cubic Sr3IrO6 (Fm-3m) by MACE-MPA-0 (machine-learned potential) -> volume 15.6 Å³ per atom
CsCrSb2S7 (C2) by HISS -> largest spin moment on one atom 3.005 μB
triclinic C10H8Cl2CuI2N2 (P-1), [100] axis strained by +1.5%, remaining dimensions unchanged by rVV10 -> hole mass (harmonic mean over directions) 1.936 m_e, largest spin moment on one atom 0.529 μB, energy relative to the unstrained cell 0.180 meV/atom, uniaxial stress, positive in tension 0.274 GPa
hexagonal MoPt7 (P-6m2) by EAM (force field) -> bulk modulus 250 GPa
rhombohedral ErPdO2 (R-3m) by mBEEF (remark: doubtful) -> density of states within about 0.2 eV of the Fermi level 1.038 states/eV per atom, mean Fermi velocity 1.461 10⁵ m/s, spin polarisation near the Fermi level -85.35 %
orthorhombic FeCuSi (Cmcm) by DFT-HSE06 -> formation energy -0.02 eV per atom
trigonal VSnS2Se2 (P-3m1) by DFT-PBEsol -> net magnetic moment 0.17 μB per atom
rhombohedral Pd3Cu2 (R-3m) by DFT-PBEsol -> volume 13.4 Å³ per atom
monoclinic Pt3SiGe4 (Pm) by PET-OMat-S (machine-learned potential) -> formation energy -0.27 eV per atom
monoclinic Co2Ti3Ge4 (C2/m) by PET-OMat-S (machine-learned potential) -> bulk modulus 136 GPa
orthorhombic MgZn5S6 (C222) by DFT-HSE06 -> onset of strong absorption (10 per μm) 4.818 eV, reflectance at 589 nm 15.55 %, refractive index at 589 nm 2.302, extinction coefficient at 589 nm 0.000, refractive index at 193 nm 3.143, extinction coefficient at 193 nm 0.839
orthorhombic TiNiCu4Al2 (Pmmm) by DFT-HSE06 -> computed band gap 0.00 eV
tetragonal MgRh4Al3 (P4/mmm) by PBEsol+DMFT -> computed band gap 0.00 eV
orthorhombic Ba2MnS3 (Pnma) by HISS (remark: not the ground state) -> net magnetic moment 0.83 μB per atom
C10O10Tc2 (C2/c) by rVV10 -> volume 15.9 Å³ per atom
InGa2Al3As6 (P3m1), -0.8% uniaxial strain along [11-20] by DFT-PBEsol -> hole mass (harmonic mean over directions) 0.199 m_e, energy relative to the unstrained cell 0.500 meV/atom, uniaxial stress, positive in tension -0.813 GPa
MoCrSb4 (Cm), +1.2% biaxial strain in the (001) plane by DFT-r2SCAN -> volume 22.2 Å³ per atom
triclinic C6H5FN2 (P-1), at p = 6 GPa by HSE06+D3(BJ) -> computed band gap 4.16 eV
tetragonal AuAl8 (I4/mmm) by rSCAN -> computed band gap 0.00 eV
orthorhombic Zr3AlSe (Cmcm) by DFT-PBEsol -> density of states within about 0.2 eV of the Fermi level 0.652 states/eV per atom, shear modulus (Hill average) 52.80 GPa, Young's modulus (Hill average) 137.1 GPa, Poisson's ratio (Hill average) 0.298, longitudinal speed of sound in a polycrystal 5.516 km/s, transverse speed of sound in a polycrystal 2.958 km/s
orthorhombic Pd2Pt6In (Imm2), (100) plane strained biaxially by +0.75% by DFT-HSE06 -> volume 15.5 Å³ per atom
tetragonal Y2CoPtGa4Al8 (I4/mmm) by SevenNet-l3i5 (machine-learned potential) -> elastic constant C44 25.88 GPa, Poisson's ratio (Hill average) 0.353, longitudinal speed of sound in a polycrystal 4.952 km/s, transverse speed of sound in a polycrystal 2.361 km/s, elastic Debye temperature 300.9 K
chalcopyrite ZnSiAs2 (I-42d), -3.6% biaxial strain in the (110) plane, other dimensions held by GLLB-SC -> computed smallest direct gap 1.410 eV [measured: unstrained ZnSiAs2 (I-42d): smallest direct gap 2.13 eV (300 K, A transition, electroreflectance)]
triclinic KGaBr6 (P1) by DFT-r2SCAN (remark: doubtful: two programs disagree under PBEsol) -> hole mass (harmonic mean over directions) 3.732 m_e
trigonal Fe5Si (P-3m1) by DFT-PBEsol -> orbital moment of the most magnetic element 0.037 μB, Poisson's ratio (Hill average) 0.312, longitudinal speed of sound in a polycrystal 6.753 km/s, transverse speed of sound in a polycrystal 3.531 km/s, elastic Debye temperature 533.6 K
NiAs-type scandium monotelluride, -2.4% [11-20] uniaxial strain by DFT-r2SCAN (remark: doubtful) -> energy relative to the unstrained cell 3.136 meV/atom
Sc2PSbO8 (Cmmm) by DFT-PBEsol -> hole mass (harmonic mean over directions) 1.975 m_e, shear modulus (Hill average) 107.4 GPa, Young's modulus (Hill average) 274.4 GPa, Poisson's ratio (Hill average) 0.277, longitudinal speed of sound in a polycrystal 8.509 km/s
trigonal Sb4TeSe3Br4 (P3m1) by TM (remark: doubtful: it includes the strain energy of another functional's geometry) -> formation energy -0.50 eV per atom
tetragonal FeNi4Zn3 (P4/mmm) by DFT-PBEsol -> net magnetic moment 0.41 μB per atom
triclinic PbSnGePAs (P1), lattice fixed to that of CdSnGePAs by DFT-r2SCAN -> computed band gap 0.00 eV
2H-copper(I) gallium oxide (P6_3/mmc), -1% [0001] uniaxial strain by MACE-MPA-0 (machine-learned potential) -> energy relative to the unstrained cell 1.237 meV/atom, uniaxial stress, positive in tension -3.450 GPa
orthorhombic Au2Cu3NiIn2 (Amm2) by DFT-HSE06 -> volume 15.5 Å³ per atom